Simulation summary

- amorphous indium gallium zinc oxide with an atomic ratio of In:Ga:Zn = 4:1:1, nearest metal to an H on metal at an O vacancy holding two H (charge +2): r²SCAN (remark: such values missed their lab check, which had only other elements; a learned potential made the glass; some sites aren't minima in HSE06; some sites include a lasting rearrangement of the glass) ¹¹⁵In NMR quadrupolar coupling magnitude abs(C_Q), averaged over 6 In sites 179 MHz, magnitude of the ¹¹⁵In NQCC C_Q, lowest of 6 In-occupied sites 102 MHz, max. absolute ¹¹⁵In QCC (C_Q, 6 In sites) 285 MHz, SD (1σ) of abs(C_Q) for ¹¹⁵In over 6 In sites 87 MHz, average absolute quadrupolar coupling constant C_Q of In-115, 3 sites bonded to 4 O and 1 H 252 MHz, average absolute quadrupolar coupling constant C_Q of In-115, 3 sites bonded to 5 O and 1 H 106 MHz
- amorphous InGaZnO4 cooled from the melt at 3 K/ps, metal with a share of the trapped electrons at interstitial H (charge -1; with two electrons trapped on metals): HSE06 on r2SCAN geometries (remark: such values missed their lab check, which had only other elements; a learned potential made the glass; most sites may ionize in a larger cell; some sites aren't minima in HSE06; most sites include a lasting rearrangement of the glass; most sites are probably less stable than at charge +1) ¹¹⁵In NMR quadrupolar coupling magnitude abs(C_Q), averaged over 33 In sites 316 MHz, magnitude of the ¹¹⁵In NQCC C_Q, lowest of 33 In-occupied sites 112 MHz, max. absolute ¹¹⁵In QCC (C_Q, 33 In sites) 526 MHz, SD (1σ) of abs(C_Q) for ¹¹⁵In over 33 In sites 98 MHz, average magnitude of C_Q = e²qQ/h for ¹¹⁵In over the 8 sites with In–O coordination number 3 318 MHz, average magnitude of C_Q = e²qQ/h for ¹¹⁵In over the 18 sites with In–O coordination number 4 346 MHz
- amorphous indium gallium zinc oxide with an atomic ratio of In:Ga:Zn = 2:1:1, nearest metal to an H on metal at an O vacancy holding one H (charge -1; with two electrons trapped on metals): r²SCAN (remark: such values missed their lab check, which had only other elements; a learned potential made the glass; most sites may ionize in a larger cell; some sites include a lasting rearrangement of the glass; most sites are probably less stable than at charge +1) ¹¹⁵In NMR quadrupolar coupling magnitude abs(C_Q), averaged over 10 In sites 290 MHz, magnitude of the ¹¹⁵In NQCC C_Q, lowest of 10 In-occupied sites 155 MHz, max. absolute ¹¹⁵In QCC (C_Q, 10 In sites) 420 MHz, SD (1σ) of abs(C_Q) for ¹¹⁵In over 10 In sites 102 MHz, average absolute quadrupolar coupling constant C_Q of In-115, 6 sites bonded to 4 O and 1 H 313 MHz, average absolute quadrupolar coupling constant C_Q of In-115, 4 sites bonded to 5 O and 1 H 256 MHz
- amorphous indium gallium zinc oxide with an atomic ratio of In:Ga:Zn = 1:2:1, metal with a share of the trapped electrons at an O vacancy (charge 0): r²SCAN (remark: such values missed their lab check, which had only other elements; a learned potential made the glass; some sites include a lasting rearrangement of the glass) average magnitude of C_Q = e²qQ/h for ¹¹⁵In over the 4 sites with In–O coordination number 5 179 MHz